First-principles data

With HSE06 hybrid DFT, we obtain for Rb2UBr4F2 in C2/m a calculated least direct gap of 3.47 eV.
Calculations on C26H34N4 in #2 with r2SCAN+rVV10 yield a mean Bader charge (C) of 0.15 e, a mean Bader charge (H) of 0.02 e and a mean Bader charge (N) of -1.08 e.
With r2SCAN meta-GGA, we obtain for Y3Ag3Al8 in Immm a plasma frequency of 2.52 eV, a rms Fermi velocity of 4.04 ×10⁵ m/s, a resistivity times mean free path of 36.6 ×10⁻¹⁶ Ω m², a lowest plasma frequency of 2.14 eV, a highest plasma frequency of 2.77 eV and a resistivity times mean free path along best axis of 32.7 ×10⁻¹⁶ Ω m².
Calculations on C26H38CuN4O8 in P1 with HSE06 hybrid DFT yield a calculated band gap of 4.14 eV.
Calculations on KTl2InBr6 in #148 with r2SCAN+rVV10 yield a hole mass (in the ab plane) of 1.7 m_e and a hole mass (along c) of 6.7 m_e.
Calculations on Na2TlAgBr6 in R3 with r2SCAN+rVV10 yield a mean Bader basin volume (Na) of 9.6 Å³, a mean Bader basin volume (Tl) of 20.2 Å³, a mean Bader basin volume (Ag) of 19.6 Å³ and a mean Bader basin volume (Br) of 37.8 Å³.
Calculations on ScAgGa2 in #123 with r2SCAN meta-GGA yield an absorption of a small sphere in water (400 to 700 nm) of 16 μm²/μm³ and an absorption of a small sphere in water (700 to 1350 nm) of 5.7 μm²/μm³.
Calculations on La2MnIr4Ge3 in #115 with r2SCAN meta-GGA yield a plasma frequency of 2.17 eV, a rms Fermi velocity of 2.29 ×10⁵ m/s, a resistivity times mean free path of 29.3 ×10⁻¹⁶ Ω m², a lowest plasma frequency of 1.58 eV, a highest plasma frequency of 2.41 eV and a resistivity times mean free path along best axis of 25.3 ×10⁻¹⁶ Ω m².